Formula & Space group & Case & Theory & Remark & Result & observed \\
\hline
tetragonal Al2Te3 & I41md & - & DD-r2SCANH & - & theoretical minimum vertical band gap 3.065 eV & Al2Te3 (wurtzite, P63mc): optical gap = 2.2 eV (300 K) \\
TiBr2I2 & Cmmm & - & vdW-DF2 & doubtful: the gap is so narrow that the bands may be inverted & directionally averaged hole effective mass (harmonic mean) 1.679 m_e & - \\
Mg2Zn3S2Se3 & Imm2 & -1% biaxial strain in the (010) plane & vdW-DF2 & - & theoretical band gap Eg 1.96 eV & - \\
TiSiC2 & P63mc & +1.5% uniaxial strain along [11-20], other dimensions held & r2SCAN & - & strain energy per atom 2.761 meV atom⁻¹; tension-positive uniaxial stress 5.101 GPa & - \\
orthorhombic Cu4MnNiGe2S8 & Amm2 & - & PBEsol & - & density of states N(E) averaged over approximately EF ± 0.4 eV 0.412 states/eV per atom; spin polarization around the Fermi energy 2.23 %; maximum spin magnetic moment on a single atom 3.982 μB & - \\
orthorhombic Pb3HgSe2Te2 & Amm2 & - & HSE06 & - & theoretical minimum vertical band gap 0.748 eV; median optical excitation energy 3.108 eV & - \\
Rh4NiMn5 & P3m1 & - & r2SCAN & - & density of states N(E) averaged over approximately EF ± 0.2 eV 0.899 states/eV per atom; spin polarization around the Fermi energy 1.69 %; maximum spin magnetic moment on a single atom 3.958 μB & - \\
rhombohedral Te & R-3 & - & HSE06 & - & a-axis length 12.27 Å; unit cell dimension c 5.275 Å; crystal density 5.542 g cm⁻³; mean nearest-neighbor separation 2.780 Å; shortest Te–neighbor distance in the first coordination shell 2.780 Å; d_max from Te to its first coordination shell 3.681 Å & Te (hexagonal-rhombohedral, metallic, P3121): density = 6.24 g/cm³ \\